With r2SCAN+rVV10, we obtain for the (10-14) facet of Sb7Te (R-3m) a work function of 4.37 eV.

Calculations on HfRu3 (Cmcm) with r²SCAN yield a volume of 15.8 Å³ per atom.

Calculations on the (331) surface of Ni6IrSb (Fm-3m) with r²SCAN yield a surface energy of 1.84 J/m².

Calculations on TiS2 (R-3m) with HSE06+D3 yield a magnetic moment of 0.00 μB per atom.

With HSE06, we obtain for Zn2(NH2)F3 (Pmmn) a magnetic moment of 0.00 μB per atom.

Calculations on LiSbTe2 (R-3m) with r2SCAN+rVV10 yield a density of 5.68 g/cm³, an energy above competing phases of 21 meV/atom and a cohesive energy of 2.86 eV/atom.

Calculations on Ba2CaH6 (P-6m2) with r2SCAN+rVV10 yield a density of 3.82 g/cm³ and a cohesive energy of 2.91 eV/atom.

With r2SCAN+rVV10, we obtain for Cs4Li2SiAs2Te2 (P2/c) a density of 4.23 g/cm³, an energy above competing phases of 87 meV/atom and a cohesive energy of 2.92 eV/atom.

With r²SCAN, we obtain for K2TiO3 (Cmcm) a volume of 15.8 Å³ per atom.

Calculations on TiZnGa14As16 (R3m) with r²SCAN yield a magnetic moment of 0.00 μB per atom.

With r²SCAN, we obtain for RePt8 (I4/mmm) a volume of 15.2 Å³ per atom.

Calculations on CsNaBa4Ta6O20 (P4mm) with r2SCAN+rVV10 yield a formation energy of -3.18 eV per atom.

With r²SCAN, we obtain for Y5Ru3 (P63/mcm) (remark: the magnetic order is undecided) a magnetic moment of 0.04 μB per atom.

With r²SCAN, we obtain for Ru4Si7 (R3) a volume of 14.5 Å³ per atom.

With an optimally tuned hybrid (PBE-based, with a spin-orbit correction), we obtain for LiSr3AlSb2Se2 (P2/m) a calculated excess of the least direct gap over the band gap, by the optimally tuned hybrid of 0.10 eV.

Calculations on Ni12Cu2Al13Ge2 (P4/m) with r²SCAN yield a density of 6.23 g/cm³, an energy above competing phases of 60 meV/atom, a cohesive energy of 4.59 eV/atom and a states at Fermi level of 0.29 per eV per atom.

With HSE06, we obtain for BeGa2SiN4 (I-4) a calculated band gap of 4.70 eV.

With r2SCAN+rVV10, we obtain for Rb8Hg2Al5VTe16 (P-42m) a magnetic moment of 0.00 μB per atom.

Calculations on Ba13Au14Sb14 (P-3) with r²SCAN yield a bulk modulus of 49 GPa.

With r2SCAN+rVV10, we obtain for RbTi6Cl7 (P3) a bulk modulus of 33 GPa.

Calculations on CsBa4CuTa2Nb4O20 (Pm) with r²SCAN yield a density of 6.01 g/cm³, an energy above competing phases of 38 meV/atom and a cohesive energy of 6.46 eV/atom.

With r²SCAN, we obtain for AgTaF6 (P42/mcm) a formation energy of -2.98 eV per atom.

Calculations on Ba8MgSc3Nb4O24 (Pm-3m) with r²SCAN yield a density of 5.99 g/cm³, an energy above competing phases of 20 meV/atom, a cohesive energy of 6.40 eV/atom and a states at Fermi level of 0.30 per eV per atom.

Calculations on the (001) surface of Ca2ZnO3 (Cmc21) with r²SCAN (remark: may be polar) yield a surface energy of 0.77 J/m².